Simulation summary

Compound & System & Functional & Remark & Result \\
\hline
m-zirconium dioxide & F in an interstitial position (F$_\text{i}$), M$_{tot}$ = 2 μ_B at q = +1, M$_{tot}$ = 1 μ_B at q = 0, metastable state at q = 0 & r2SCAN & the same atoms are lower as another defect; from an extrapolated curve; such values missed their lab check & lattice relaxation energy in charge state +1, starting from the relaxed structure of charge state 0 1.01 eV; Huang–Rhys factor in charge state +1, starting from the geometry of charge state 0 29 \\
an isolated pair of neutral Ni and Kr atoms & lowest electronic state found, spin-unrestricted & scalar-relativistic r2SCAN & - & total spin squared ⟨S²⟩ at an interatomic distance of 1.2 Å 0.00; total spin squared ⟨S²⟩ at an interatomic distance of 1.3 Å 0.00; total spin squared ⟨S²⟩ at an interatomic distance of 1.4 Å 0.00; total spin squared ⟨S²⟩ at an interatomic distance of 1.5 Å 0.00; total spin squared ⟨S²⟩ at an interatomic distance of 1.6 Å 0.00; total spin squared ⟨S²⟩ at an interatomic distance of 1.8 Å 0.00 \\
H2S adsorbed on AlN(10-10), with one NH2 on each top Al and one H on each top N & coverage 1.08 per nm², intact & r2SCAN+rVV10 & at best metastable, as a reacted form is lower in r2SCAN+rVV10 & shortest S-H···N hydrogen bond length, from adsorbate H to acceptor N 2.10 Å; largest S-H bond length change, adsorbed minus free molecule 0.025 Å \\
cleavage of the CoOF–F bond in gas-phase CoOF$_2$ & - & r2SCAN-D4//ωB97X-D3(BJ) & not checked against measurements & bond dissociation energy at 0 K 3.33 eV \\
a-Al$_2$O$_3$ slab with 7.2 surface OH per nm² & reaction O-H* + MoCl5 → O-MoCl4* + HCl at a full inhibitor layer of benzotriazole (bound by benzotriazole + OH* → C6H4N3* + H2O; 3.6 per nm²), less one molecule per cell,, 1.11 nm² of surface per supercell & optB88-vdW//r2SCAN+rVV10 & not checked against measurements; one patch of a glass that a learned potential made; the slab has a lower form & E(separated products) − E(separated reactants) -1.21 eV \\
beta-silicon nitride & substitutional As on the Si site (As$_\text{Si}$), defect charge of +1 & r2SCAN & - & As off-site displacement Δr 0.02 Å \\
isolated slab with 6 metal-atom layers built from bulk P42/nmc ZrO$_2$ in the (101) orientation & Miller indices based on a 3.6 × 3.6 × 5.2 Å unit cell, unpassivated, 2 Al_Zr + 1 V_O per 45 Å² cell, Al in the surface cation layer & one-shot HSE06 on r2SCAN+rVV10 orbitals and geometries & not checked against measurements & reaction energy for Al doping from corundum with monoclinic ZrO$_2$ as the by-product 0.479 eV per Al \\
tetragonal (P42/nmc) Hf$_{0.5}$Zr$_{0.5}$O$_2$:Ga with Ga at a cation-site fraction of 12.5% and compensating V_O at an O-site fraction of 3.12% & coherent with the (001) plane of the polar phase at -2% biaxial strain, in its own most stable orientation, one SQS supercell (Hf$_{14}$Zr$_{14}$Ga$_4$O$_{62}$) & LDA & not checked against measurements; the tetragonal cell is distorted, and is tetragonal only on average & calculated bandgap (counting any defect levels) 3.66 eV \\